First-principles data

crystal	symmetry	case	lab value	method	remark	result
C$_{6}$H$_{10}$Cl$_{4}$N$_{4}$Pd	P$\bar{1}$	-	-	rVV10	doubtful	directional harmonic mean hole mass ⟨1/m$_{h}$*⟩⁻¹ 5.170 m0
CuV$_{2}$O$_{6}$	P$\bar{1}$	-0.8% biaxial strain in the (001) plane	-	r²SCAN	-	calculated VBM–CBM gap 1.3 eV
Cr$_{2}$NiAg	P4/mmm	on the lattice of Cr2NiCu	-	PBEsol+DMFT	-	highest long-lived on-site d-electron moment in the paramagnetic (PM) phase 0.607 Bohr magnetons; instantaneous d-shell moment (maximum over sites) 2.129 Bohr magnetons; ratio of the quasiparticle effective mass to the band mass 1.577
Ti$_{2}$NbNi$_{3}$Cu$_{3}$Al$_{3}$	Imm2	at 5 GPa	-	HSE	-	calculated VBM–CBM gap 0.0 eV
TaSi$_{3}$C$_{2}$Ge$_{2}$	P$\bar{4}$m2	-	-	WC	-	mean atomic volume 15 A^3/atom
Y$_{3}$Pt$_{2}$Ni$_{3}$	P$\bar{6}$2m	-	-	SevenNet-0 (machine-learned potential)	-	ΔH$_{f}$ -0.7 eV/atom
hexagonal Laves phase Mn2Co3Ge	P63/mmc	-0.5% biaxial strain in the (11-20) plane	-	r²SCAN	-	mean atomic volume 13 A^3/atom
PbHg2SSe2	P3m1	-	-	PET-OMat-S (machine-learned potential)	-	wavenumber of the lowest-lying optical phonon at the Brillouin zone centre (negative if imaginary) -79.42 1/cm
TaWMo$_{2}$C$_{4}$	P3m1	+1% biaxial strain in the (0001) plane	-	r²SCAN	-	out-of-plane strain ε$_{⊥}$ for the (0001) orientation -0.354 %
Pb3SnSe3Te	Amm2	-	-	PET-MAD-S 1.6 (machine-learned potential)	-	ΔH$_{f}$ -0.6 eV/atom
La$_{2}$Pd$_{4}$Al$_{3}$Si	P$\bar{4}$m2	+0.8% biaxial strain in the (100) plane	-	r2SCAN+SOC	-	strain energy per atom 1.204 meV per atom; mean in-plane stress (negative in compression) 1.393 GPa
FeCo$_{2}$Pt$_{5}$Ni$_{2}$	P2/m	-	-	SevenNet-0 (machine-learned potential)	-	mean atomic volume 13 A^3/atom
NbRh$_{2}$Cu$_{3}$Al$_{2}$	P3m1	-	-	HSE	-	calculated VBM–CBM gap 0.0 eV
HfTiAsB	P6$_{3}$mc	on the lattice of HfTiAsP	-	HSEsol	-	mean density of states in a window of roughly ±0.2 eV centred on E$_{F}$ 0.278 states/eV per atom
SrRuO$_{3}$	P6$_{3}$/mmc	-	-	BEEF-vdW	doubtful: it includes the strain energy of another functional's geometry	ΔH$_{f}$ -1.8 eV/atom
NaO6SbSc2	R3	-	-	WC	-	conduction-band effective mass 0.65 m0
LiAuAl$_{2}$Se$_{4}$	I$\bar{4}$2m	-	-	r²SCAN	-	conduction-band effective mass 0.22 m0
HfPdNiGa	F-43m	-	-	GGA-PBEsol	without LO-TO splitting	top zone-centre optical mode 168 1/cm
Cr2Rh5Pt	I4/mmm	-	-	DFT-LDA	-	mean density of states in a window of roughly ±0.2 eV centred on E$_{F}$ 0.952 states/eV per atom; near-E$_{F}$ spin polarization 43.86 %; maximum local spin moment 1.641 Bohr magnetons
Ti4NbW3Cu4	Fmm2	-	-	r²SCAN	-	mean atomic volume 15 A^3/atom
Ag$_{3}$NbSe$_{3}$Te	R3m	-	-	DD-RSH-CAM	-	calculated VBM–CBM gap 2.5 eV
MoWO5	C2/c	-	-	r²SCAN	-	average Mo-site bond length (5 nearest neighbors) 1.929 Å
BrI	Cmcm	-2% biaxial strain in the (001) plane	-	optPBE-vdW	doubtful: it relaxed to a cell whose proportions differ from the given one's by over 8%	conduction-band effective mass 0.92 m0
gamma TiAl	-	+4.5% shear strain between [110] and [001]	unstrained TiAl (phase not stated): band gap = 0 eV (metallic, no gap)	HSE	-	calculated VBM–CBM gap 0.0 eV
CaMnF$_{6}$	P312	-	-	r2SCAN+SOC	-	maximum local spin moment 2.767 Bohr magnetons; maximum absolute local orbital moment 0.018 Bohr magnetons; total-energy difference E − E_R$\bar{3}$ 5.76 meV per atom
Pb4GaTaO8	Cmmm	at 2 GPa	-	r²SCAN	-	first-shell Pb bond distance (max.) 2.776 Å; relative volume change -1.383 %
Mg$_{2}$LaTaO$_{6}$	R$\bar{3}$	at 7.5 GPa	-	GGA-PBEsol	-	mean atomic volume 12 A^3/atom
Pt$_{2}$AuSn$_{4}$	R$\bar{3}$m	-	-	PET-OMat-S (machine-learned potential)	-	G$_{Hill}$ 23.92 GPa; modulus of elasticity (Hill average) 65.96 GPa; elastic constant C$_{11}$ 116.6 GPa; elastic constant C$_{12}$ 75.55 GPa; elastic constant C$_{13}$ 68.26 GPa; elastic constant C$_{33}$ 167.3 GPa
Rb$_{2}$Sn$_{2}$O$_{3}$	R$\bar{3}$m	-	-	GGA-PBEsol	doubtful	static dielectric constant ε$_{0}$ 10
Cs2AuBi	Cmcm	+1.5% biaxial strain in the (001) plane	-	TASK	-	calculated smallest direct gap 2.061 eV
Sc$_{2}$BiSbO$_{6}$	R3	-	-	r²SCAN	-	ΔH$_{f}$ -2.6 eV/atom
VAgCd2	P4/mmm	fixed VCuCd2 cell	-	GGA-PBEsol	-	mean density of states in a window of roughly ±0.4 eV centred on E$_{F}$ 0.676 states/eV per atom; maximum local spin moment 2.366 Bohr magnetons